DFT results

We ran DFT-r2SCAN on the (100) surface of MgHg2Se3 (space group Imm2) (6.5 Å film) and found that its E_vac − E_VBM is 5.8 eV.

Measurements on HgSe (F-43m) find an ionisation energy of 5.8 eV (photoelectric threshold). When the (100) surface of HgSe (space group Pmn21) (7.9 Å film) is calculated with DFT-r2SCAN (remark: doubtful: a label or description may not fit the structure that was computed), the E_vac − E_VBM is 5.2 eV.

When the (11-20) surface of MgHgBeS3 (space group P3m1) (5.8 Å film) is calculated with DFT-r2SCAN, the E_vac − E_VBM is 6.0 eV.

When the (001) NaInSi2O6 surface (space group C2/c, #15) (5.1 Å film) is calculated with HISS, the E_vac − E_VBM is 7.6 eV.

We ran DFT (LDA) on the (10-11) magnesium hafnate surface (space group R-3, #148) (13.1 Å film) and found that its E_vac − E_VBM is 6.6 eV.

When the (110) surface of CsZnBr3 (space group C2/m) (7.7 Å film) is calculated with DFT-PBEsol, the E_vac − E_VBM is 6.4 eV.

We ran r2SCAN+D3(BJ) on a sheet of Ga2SeS (space group R3m) (1 layer) (remark: doubtful) and found that its E_vac − E_VBM is 6.4 eV.

When the (010) ordered Hg0.2Zn0.8S0.6Se0.4 surface (space group Imm2, #44) (7.9 Å film) is calculated with DFT-HSE06, the E_vac − E_VBM is 6.3 eV.

When a free-standing 2D crystal of Zr3S5Te (space group P31m, #157) (3 layers) is calculated with r2SCAN+D3(BJ) (remark: doubtful), the E_vac − E_VBM is 6.2 eV.

We ran mBEEF on the (100) surface of Tl2HgSnTe4 (space group I-42m) (4.2 Å film) and found that its E_vac − E_VBM is 5.4 eV.

When a free-standing 2D crystal of ordered HfS0.5Se1.5 is calculated with DFT-HSE06, the E_vac − E_VBM is 6.3 eV.

We ran DFT-r2SCAN on the (11-20) RbErO2 surface (space group R-3m, #166) (5.2 Å film) and found that its E_vac − E_VBM is 3.0 eV.

We ran r2SCAN+D3(BJ) on the (11-20) ordered Cd0.6Hg0.4S0.4Te0.6 surface (space group R3m, #160) (8.8 Å film) and found that its E_vac − E_VBM is 5.5 eV.

When the (110) surface of Sr2GeN2 (space group Cmce) (7.3 Å film) is calculated with DFT-HSE06, the E_vac − E_VBM is 2.9 eV.

When the (001) Ca2CdO3 surface (space group Immm, #71) (15.0 Å film) is calculated with r2SCAN+D3(BJ), the E_vac − E_VBM is 3.5 eV.

We ran SCAN+rVV10 on the (11-20) SrSbAsO6 surface (space group P312, #149) (7.7 Å film) and found that its E_vac − E_VBM is 7.4 eV.

When the (11-20) potassium lanthanum sulfide surface (space group R-3m, #166) (4.2 Å film) is calculated with DFT-HSE06, the E_vac − E_VBM is 5.4 eV.

When the (101) surface of La2Hf2O5Se2 (space group I4/mmm) (4.0 Å film) is calculated with DFT-r2SCAN, the E_vac − E_VBM is 5.2 eV.

When the (11-20) AuCoO2 surface (space group R-3m, #166) (4.3 Å film) is calculated with DFT-HSE06, the E_vac − E_VBM is 4.7 eV.

When a sheet of TiMo2S5Se is calculated with WC, the E_vac − E_VBM is 6.1 eV.

We ran DFT-r2SCAN on the (100) surface of SrSnS2 (space group P21/m) (4.2 Å film) and found that its E_vac − E_VBM is 4.6 eV.

We ran rMS-RPBEl on a free-standing 2D crystal of magnesium telluride (space group R-3m, #166) (2 layers) and found that its E_vac − E_VBM is 5.8 eV.

When the (100) ScGeTaO6 surface (space group P4_2nm, #102) (9.3 Å film) is calculated with DFT-HSE06, the E_vac − E_VBM is 8.9 eV.

When the (001) MgSnSi2O6 surface (space group C2/c, #15) (5.1 Å film) is calculated with HISS, the E_vac − E_VBM is 7.8 eV.

When a film, in (11-20) orientation, of Y2CF2 (about 7 Å thick (on the ordered crystal's own axes), with Lu for the outermost Y) is calculated with DFT-r2SCAN, the E_vac − E_VBM is 3.4 eV.

We ran DFT-PBEsol on the (100) Fr2SnI4 surface (space group I4/mmm, #139) (9.2 Å film) and found that its E_vac − E_VBM is 4.6 eV.

When a free-standing 2D crystal of Bi2Se2Te (space group R3m, #160) (1 layer) is calculated with HLE17 (remark: doubtful), the E_vac − E_VBM is 6.8 eV.

We ran HSEsol+SOC on the (100) K4OBr2 surface (space group I4/mmm, #139) (12.8 Å film) and found that its E_vac − E_VBM is 3.4 eV.

When the (010) Cs2SnHg2Te4 surface (space group C2/m, #12) (9.4 Å film) is calculated with DFT-PBEsol, the E_vac − E_VBM is 4.0 eV.

When the (100) Co2Ge3O8 surface (space group C2/m, #12) (14.3 Å film) is calculated with r2SCAN+rVV10 (remark: doubtful: the cells may be in different spin or electronic states, so their differences needn't come from the stated change), the E_vac − E_VBM is 5.0 eV.

When a film, in (100) orientation, of MgCdZn4O6 (about 13 Å thick ({001} on the underlying tetragonal axes), with Sn for the outermost Zn) is calculated with DFT-r2SCAN, the E_vac − E_VBM is 5.3 eV.

We ran DFT-HSE06 on the (010) surface of SrCa5S6 (space group C2/m) (12.1 Å film) and found that its E_vac − E_VBM is 5.1 eV.